HfO2 (Pca21), C on O's site next to C on O's site, charge -1, spin 1/2, on the O site with 4 Hf at a mean 2.18 Å and the O site with 4 Hf at a mean 2.18 Å, about C1 symmetry, nucleus: Hf with 5 O at 2.07 to 2.22 Å and 2 C at 2.14 to 2.18 Å, 2.18 Å from the atom with the most spin by HSE (remark: hardly checked against measurements for such a metal; the electron may be partly the host's own; the orbital term is left out, and may be large; the isotropic part lacks core polarization) -> isotropic ¹⁷⁷Hf hyperfine coupling a -10.5 MHz, axial ¹⁷⁷Hf hyperfine coupling b (A∥ = a + 2b) 0.37 MHz
ordered Hf0.5Zr0.5O2 (Pc, No. 7), Y dopant on a Zr site paired with an O-site vacancy, polar orthorhombic phase, Hf and Zr in alternate (001) planes, charge +2, spin 1/2, on the O site with 1 Hf and 2 Zr at a mean 2.11 Å, about C1 symmetry, nucleus: Hf with 7 O at 2.07 to 2.24 Å, 2.11 Å from the atom with the most spin by PBEsol on HSE06 geometries (remark: the isotropic part lacks core polarization) -> isotropic ¹⁷⁷Hf hyperfine coupling a -12.9 MHz, axial ¹⁷⁷Hf hyperfine coupling b (A∥ = a + 2b) -0.23 MHz